Computed values

monoclinic Al2GaIn2As5 in Cm / DFT-PBEsol (remark: without LO-TO splitting) / top zone-centre optical mode: 350 cm-1
In4S5Se in C2 / SevenNet-l3i5 (machine-learned potential) (remark: without LO-TO splitting) / top zone-centre optical mode: 306 cm-1